tetragonal Zr2N in No. 136, Nb_{Zr}, 25% Nb doping by DFT-PBE -> electronic DOS in a window of about ±0.4 eV centered on the Fermi energy 0.485 states/eV per atom
trigonal ordered In0.75Ga0.25Te0.5Se0.5 in No. 156, Hg_{In} (next to 1 In and 3 Te), 1 out of 12 by PBE+D3(BJ) -> unit cell dimension a 4.113 Å, c lattice constant 16.52 Å, mean dopant-site bond length (CN = 4) 2.819 Å, per-atom volume change ΔV/V0 -1.040 %
monoclinic Sn3TiS7Se in No. 8 by PBE+D3(BJ) -> reciprocal of the direction-averaged inverse hole effective mass 0.657 mₑ
trigonal ordered W0.5Mo0.5SeTe in No. 156, neutral V_{Te} (next to 3 Mo), 24-atom supercell, elemental reference states by DFT-PBEsol (remark: doubtful: it includes the strain energy of another functional's geometry) -> ΔEf 2.64 eV
Ti2CoNiSi2 in P21/m by DFT-PBE -> average volume per atom 13.1 Å3/atom
hexagonal AlBN2 in No. 187 by PET-MAD-S 1.6 (machine-learned potential) (remark: doubtful: it includes the strain energy of another functional's geometry) -> formation energy referenced to the P-6m2 phases of BN and AlN 721.4 meV per atom
rhombohedral GeSb2Se4 in No. 160, atomically thin sheet, layer number N = 1 by rev-vdW-DF2 (remark: doubtful) -> E_vac − E_CBM 5.74 eV
tetragonal GaInCdSe4 in No. 82 by DFT-PBE -> vt (polycrystal) 1.796 km s⁻¹, Debye temperature (elastic) 194.7 K
Na3TaS4 in P-43m, neutral Ta vacancy, 32-atom cell by DFT-r2SCAN -> mean outward relaxation of the nearest neighbours around the defect -0.471 Å, largest displacement of a host atom 0.471 Å
θ-Al2O3 in C2/m, (001) surface, 22.0 Å film by DFT-PBE -> nearest-neighbor distance averaged over all atoms 1.792 Å, film thickness measured between the outermost atomic centers 20.95 Å, minimum atomic pair distance r_min 1.719 Å
α-LiAlO2 in R-3m, Pb substituting for Al, under +1% of biaxial strain in the (0001) plane ({111} on the underlying cubic axes), 1 in 13 by DFT-PBEsol -> total spin magnetic moment of the cell 1 μB, highest spin magnetic moment among all atomic sites 0.277 μB
orthorhombic ordered InAs0.6Sb0.4 in No. 44, (100) facet, 4.5 Å thick film by DFT (LDA) -> E_vac − E_CBM 3.84 eV
rock-salt CaO in Fm-3m by DFT-PBE -> enthalpy of formation -2.97 eV atom⁻¹; vs expt.: formation enthalpy -634.9 kJ/mol, or -3.29 eV/atom (cubic, 298 K)
beta-Si3N4, (0001) facet, 4.4 Å thick film by HSE06@PBE -> calculated bandgap 2.66 eV; vs expt.: bulk Si3N4 (amorphous): band gap 5.0 eV (stoichiometric)
rhombohedral ordered Ga0.5Al1.5O3 in No. 146, Si_{Ga}, 1 out of 4 by DFT-PBE -> substitution energy E_sub 1.45 eV
K3NaBa2Sn2O8 in P1 by PBE+D3(BJ) -> enthalpy of formation -1.93 eV atom⁻¹
rhombohedral Y2O3 in No. 167, (0001) facet, 5.1 Å thick film by HSE06@PBE -> E_vac − E_CBM 1.09 eV; vs expt.: Y2O3 (Ia-3): electron affinity 1.84 eV
CsGaS2-mC16 in C2/c, neutral Cs vacancy, 32-atom cell, from the pure elements by DFT-PBE -> ΔEf 3.65 eV
Ba2CaPbNb4O12 in I4/mmm by vdW-DF2 (remark: doubtful: it includes the strain energy of another functional's geometry) -> enthalpy of formation -2.93 eV atom⁻¹
hexagonal Ca3SSe2 in No. 187, (11-20) facet, 6.1 Å thick film by revPBE+D3(BJ) -> E_vac − E_CBM 2.39 eV
tetragonal NbVO4 in No. 113 by MACE-MPA-0 (machine-learned potential) (remark: without LO-TO splitting) -> ω_max(Γ) 780 1/cm
half-Heusler BiPtY, (110) facet, 7.2 Å thick film by DFT-PBEsol (remark: doubtful: it includes the strain energy of another functional's geometry) -> E_surf 1.18 J m⁻²
trigonal Sn2GeSeTe2 in No. 156 by DFT-PBEsol -> bulk modulus 44 GPa
orthorhombic In4CuAg in No. 67, (110) facet, 7.0 Å thick film by optB88-vdW (remark: doubtful: it includes the strain energy of another functional's geometry) -> E_surf 0.53 J m⁻²